- m-hafnium oxide, vacancy–W defect pair (V_{O}–W_{Hf}), charge 0, spin 1, on the O site with 4 Hf at a mean 2.20 Å, about C1 symmetry, nucleus: O with 2 Hf at 2.04 to 2.10 Å and 1 W at 2.06 Å, 2.06 Å from the atom with the most spin: hybrid DFT (HSE06) principal ¹⁷O hyperfine value (smallest in size) 2.51 MHz, principal ¹⁷O hyperfine value (middle in size) -5.01 MHz, principal ¹⁷O hyperfine value (largest in size) 7.19 MHz, core-polarization part of the isotropic ¹⁷O hyperfine coupling 2.87 MHz
- theta-alumina, H–Si defect pair (H_{i}–Si_{Al}), charge +1, spin 1/2, on the Al site with 4 O at a mean 1.77 Å, about C1 symmetry, nucleus: O with 1 H at 1.41 Å and 3 Al at 1.80 to 1.94 Å, 1.41 Å from the atom with the most spin: hybrid DFT (HSE06) (remark: this charge is never the stable one) principal ¹⁷O hyperfine value (smallest in size) -116 MHz, principal ¹⁷O hyperfine value (middle in size) -116 MHz, principal ¹⁷O hyperfine value (largest in size) -214 MHz, core-polarization part of the isotropic ¹⁷O hyperfine coupling 25.7 MHz
- rutile TiO2 (space group P42/mnm), Os on Ti's site, charge +2, spin 1, about C2h symmetry, nucleus: O with 1 Os at 1.90 Å and 2 Ti at 2.07 Å, 1.9 Å from the atom with the most spin, mean of 2 alike: hybrid DFT (HSE06) principal ¹⁷O hyperfine value (smallest in size) 4.16 MHz, principal ¹⁷O hyperfine value (middle in size) 6.24 MHz, principal ¹⁷O hyperfine value (largest in size) -12.6 MHz, core-polarization part of the isotropic ¹⁷O hyperfine coupling 3.37 MHz
- monoclinic ZrO2 (space group P21/c), Sr on Zr's site, charge -1, spin 1/2, about C1 symmetry, nucleus: O with 2 Zr at 2.04 to 2.11 Å, 1 O at 2.09 Å and 1 Sr at 2.38 Å, with the most spin: hybrid DFT (HSE06) (remark: this charge is never the stable one) principal ¹⁷O hyperfine value (smallest in size) 35.2 MHz, principal ¹⁷O hyperfine value (middle in size) 36.9 MHz, principal ¹⁷O hyperfine value (largest in size) -235 MHz, core-polarization part of the isotropic ¹⁷O hyperfine coupling 78.0 MHz